Computed values

At the DD-r2SCANH level, O$_{5}$PTa (P4/nmm, No. 129) shows a calculated largest energy gap near the Fermi level of 6.721 eV and a calculated energy gap between occupied and unoccupied states of 6.721 eV.
At the DFT (LDA) level, a Cd dopant on a Zn site in a sheet of PS$_{3}$Zn (1-in-6 replacement) shows a calculated largest energy gap near the Fermi level of 2.530 eV and a calculated energy gap between occupied and unoccupied states of 2.530 eV.
At the mBEEF level, Lu substituting for Sc (site 2 of 3) in YSc2InN4 (C2/m) (1 in 12) shows a calculated largest energy gap near the Fermi level of 1.341 eV and a calculated energy gap between occupied and unoccupied states of 1.341 eV.
At the GW (G₀W₀@HSE06) level, a neutral O vacancy in Bi$_{2}$O$_{6}$Zn (P$\bar{3}$1m, No. 162) (supercell of 27 atoms) shows a calculated largest energy gap near the Fermi level of 1.582 eV and a calculated energy gap between occupied and unoccupied states of 1.582 eV. In experiments on Bi2O6Zn (P42/mnm), the band gap is 1.8 eV (approximate, n-type conductor).